Simulation summary

r²SCAN+rVV10 predicts that C2H7AgN6O (P21/c) has an elastic constant (C46) of 6.0 GPa. r2SCAN gives W2C (Pnnm) an elastic constant (C44) of 176 GPa, an elastic constant (C55) of 178 GPa and an elastic constant (C66) of 228 GPa. r2SCAN predicts that alpha-BBO (BaB2O4) has an elastic constant (C11) of 121 GPa, an elastic constant (C12) of 55.0 GPa, an elastic constant (C13) of 25.4 GPa, an elastic constant (C33) of 40.7 GPa, an elastic constant (C44) of 6.5 GPa and an elastic constant (C14) of 4.6 GPa. r2SCAN gives monoclinic Al2GaN3 (Cm, monoclinic) an elastic constant (C11) of 372 GPa, an elastic constant (C12) of 110 GPa, an elastic constant (C13) of 125 GPa, an elastic constant (C22) of 393 GPa, an elastic constant (C23) of 127 GPa and an elastic constant (C33) of 370 GPa. r2SCAN predicts that Sc3Ru2PdGa3 (P-62m) has an elastic constant (C11) of 166 GPa, an elastic constant (C12) of 133 GPa, an elastic constant (C13) of 110 GPa, an elastic constant (C33) of 139 GPa and an elastic constant (C44) of 52.9 GPa. r²SCAN+U predicts that rhombohedral InNi2SbO6 (R3, rhombohedral) has an elastic constant (C15) of -3.1 GPa. r2SCAN predicts that tetragonal CuPd3Ti2 (P4mm, tetragonal) has an elastic constant (C11) of 209 GPa, an elastic constant (C12) of 175 GPa, an elastic constant (C13) of 132 GPa, an elastic constant (C33) of 278 GPa, an elastic constant (C44) of 75.0 GPa and an elastic constant (C66) of 111 GPa. r2SCAN gives TiTa6Rh (Amm2) an elastic constant (C44) of 65.1 GPa, an elastic constant (C55) of 82.8 GPa and an elastic constant (C66) of 79.7 GPa. r2SCAN predicts that tetragonal Al7AgCa2 (P-4m2, tetragonal) has an elastic constant (C11) of 97.8 GPa, an elastic constant (C12) of 47.1 GPa, an elastic constant (C13) of 36.0 GPa, an elastic constant (C33) of 148 GPa, an elastic constant (C44) of 43.1 GPa and an elastic constant (C66) of 34.1 GPa. r2SCAN predicts that orthorhombic Zn3Sc2La3 (Immm, orthorhombic) has an elastic constant (C44) of 16.6 GPa, an elastic constant (C55) of 38.1 GPa and an elastic constant (C66) of 39.4 GPa. r²SCAN+U gives CrV(PO4)2 (P1) an elastic constant (C45) of 5.3 GPa, an elastic constant (C46) of 2.5 GPa and an elastic constant (C56) of 3.5 GPa. r²SCAN+rVV10 gives monoclinic NbSrRbS4 (P21/m, monoclinic) (remark: elastically unstable) an elastic constant (C44) of 7.2 GPa, an elastic constant (C55) of 13.3 GPa, an elastic constant (C66) of -3.1 GPa, an elastic constant (C15) of -10.2 GPa, an elastic constant (C25) of -0.7 GPa and an elastic constant (C35) of 1.5 GPa.